| Compound | Symmetry | Case | Method | Result |
|---|---|---|---|---|
| monoclinic AgAu₃(010) | C2/m | 5.7 Å thick film | PBEsol | surface energy σ 1.23 J m⁻² |
| monoclinic Br₈TaY | P2 | - | SevenNet-l3i5+D3(BJ) (machine-learned potential) | mean atomic volume 32.5 Å3/atom |